DFT results

| Formula | Space group | Method | Remark | Net magnetic moment [μB/atom] |
|---|---|---|---|---|
| monoclinic Li5Cd4Al2VS12 | P2 | DFT (r2SCAN) | - | 0.00 |
| cubic Mn(NO3)2 (manganese nitrate) | Pa-3 | r2SCAN+U | - | 0.00 |
| cubic LiAt (lithium astatide) | Fm-3m | DFT (r2SCAN) | - | 0.00 |
| trigonal La5CeTh9 | P3m1 | r2SCAN+rVV10 | - | 0.00 |
| orthorhombic NiPdF4 | Pnc2 | r2SCAN+U | - | 0.00 |
| orthorhombic CaMn3Ge | Pmma | DFT (r2SCAN) | - | 0.00 |
| orthorhombic ZrMnSi | Pnma | DFT-PBEsol | - | 0.00 |
| monoclinic HfSnMoTe6 | Pm | r2SCAN+rVV10 | - | 0.00 |
| orthorhombic NaCrP2S6 | Fdd2 | DFT (r2SCAN) | - | 0.30 |
| orthorhombic ZnRh2O5 | Pnma | DFT (r2SCAN) | the magnetic order is undecided | 0.00 |
| trigonal V5CrGa3N3 | P3m1 | DFT (r2SCAN) | - | 0.00 |
| orthorhombic MnTiTe2 | Pmmn | r2SCAN+rVV10 | - | 0.00 |